We ran r²SCAN on CoTi$_5$Se$_{10}$ [No. 2] and found that its crystallographic density D$_x$ is 5.42 g/cc, its energy relative to competing phases is 2 meV/atom, its cohesive energy is 4.55 eV atom⁻¹ and its Fermi-level density of states is 0.38 per eV per atom.
We ran r²SCAN+U+rVV10 on Co(NO$_3$)$_2$·2H$_2$O [No. 14] and found that its crystallographic density D$_x$ is 2.60 g/cc and its energy relative to competing phases is -17 meV/atom.
We ran r²SCAN on YMn4B4 [P2/c] and found that its crystallographic density D$_x$ is 5.90 g/cc, its energy relative to competing phases is 78 meV/atom, its cohesive energy is 5.02 eV atom⁻¹ and its Fermi-level density of states is 0.33 per eV per atom.
When Cs$_2$HfS$_3$ [No. 63] is calculated with r²SCAN, the crystallographic density D$_x$ is 4.44 g/cc, the energy relative to competing phases is -79 meV/atom and the cohesive energy is 4.54 eV atom⁻¹.
When Si2Se [Cmcm] is calculated with r²SCAN, the crystallographic density D$_x$ is 3.17 g/cc, the energy relative to competing phases is 56 meV/atom and the cohesive energy is 4.16 eV atom⁻¹.
When CaY$_2$O [No. 166] is calculated with r²SCAN, the crystallographic density D$_x$ is 3.92 g/cc, the energy relative to competing phases is 186 meV/atom, the cohesive energy is 4.72 eV atom⁻¹ and the Fermi-level density of states is 0.30 per eV per atom.
When BaAg$_2$O$_2$ [No. 141] is calculated with r²SCAN, the crystallographic density D$_x$ is 6.90 g/cc, the energy relative to competing phases is 17 meV/atom and the cohesive energy is 3.97 eV atom⁻¹.
When MgRh$_2$Si [No. 225] is calculated with r²SCAN, the crystallographic density D$_x$ is 8.14 g/cc, the energy relative to competing phases is -6 meV/atom, the cohesive energy is 5.11 eV atom⁻¹ and the Fermi-level density of states is 0.24 per eV per atom.
We ran r²SCAN on Sr2ZnMoO6 [P21/c] and found that its crystallographic density D$_x$ is 5.78 g/cc, its energy relative to competing phases is 1 meV/atom and its cohesive energy is 5.35 eV atom⁻¹.
When Gd$_3$Ni$_8$Sn$_4$ [No. 186] is calculated with r²SCAN, the crystallographic density D$_x$ is 9.28 g/cc, the energy relative to competing phases is 3 meV/atom, the cohesive energy is 4.60 eV atom⁻¹ and the Fermi-level density of states is 0.85 per eV per atom.
We ran r²SCAN on Fe$_2$Ni [No. 164] and found that its crystallographic density D$_x$ is 8.18 g/cc, its energy relative to competing phases is 103 meV/atom, its cohesive energy is 4.64 eV atom⁻¹ and its Fermi-level density of states is 0.96 per eV per atom.
When NiSbO$_4$ [No. 109] is calculated with r²SCAN, the crystallographic density D$_x$ is 6.42 g/cc, the energy relative to competing phases is 31 meV/atom, the cohesive energy is 4.39 eV atom⁻¹ and the Fermi-level density of states is 0.06 per eV per atom.
We ran r²SCAN on Be$_2$Ge$_2$AsP$_3$ [No. 5] and found that its crystallographic density D$_x$ is 3.81 g/cc, its energy relative to competing phases is 4 meV/atom and its cohesive energy is 3.86 eV atom⁻¹.
We ran r²SCAN on orthorhombic ZnGeN$_2$ and found that its crystallographic density D$_x$ is 6.07 g/cc, its energy relative to competing phases is -229 meV/atom and its cohesive energy is 4.07 eV atom⁻¹.
We ran DFT-LDA on ZrNiSb [Pnma] and found that its crystallographic density D$_x$ is 8.87 g/cc, its energy relative to competing phases is 3 meV/atom and its Fermi-level density of states is 0.50 per eV per atom.
We ran r²SCAN on NaSb [No. 14] and found that its crystallographic density D$_x$ is 4.03 g/cc, its energy relative to competing phases is -29 meV/atom and its cohesive energy is 2.27 eV atom⁻¹. Measurements on it find a density of 4.03 g/cm³ (monoclinic, calculated from crystal structure).